Computed values

| Compound | Functional | Remark | Result |
|---|---|---|---|
| amorphous Co0.89Nb0.11 | r²SCAN | a learned potential made the glass | volumetric mass density 8.911 g/cc; ⟨CN⟩ 12.6; average bond length 2.565 Å; formation energy 0.090 eV per atom |
| amorphous Si0.63Al0.16B0.14Zr0.07O1.85 | r²SCAN+rVV10 | a learned potential made the glass | mean Born effective charge (BEC) on aluminum atoms 2.66 e; mean Born effective charge (BEC) on boron atoms 2.18 e; mean Born effective charge (BEC) on oxygen atoms -1.64 e; mean Born effective charge (BEC) on silicon atoms 3.23 e; mean Born effective charge (BEC) on zirconium atoms 4.04 e |
| amorphous Ge25Sn7Se41S27 | r²SCAN with HSE06's shift | a learned potential made the glass; this method failed a lab check: Tauc gap, between like materials | computed Tauc optical gap 1.615 eV |
| amorphous carbon-hydrogen (75 at.% C and 25 at.% H, ρ = 2.478 g/cm³) | r²SCAN+rVV10 | a learned potential made the glass | vibrational specific heat (harmonic, T = 500 K) 1.41 kJ/(kg K); vibrational specific heat (harmonic, T = 600 K) 1.63 kJ/(kg K) |